| Formula | Symmetry | System | Theory | Remark | ¹¹B→¹⁰B isotope shift of the harmonic frequency for the defect's B atom [cm-1] |
|---|---|---|---|---|---|
| wurtzite gallium mononitride | #186 | calcium substituting for gallium paired with boron substituting for gallium (CaGa–BGa), charge 0, Cs symmetry, local vibrational mode: the 8th highest of 9, in a phonon gap | r²SCAN | its lab check passed, but had no case like this | 3.9 |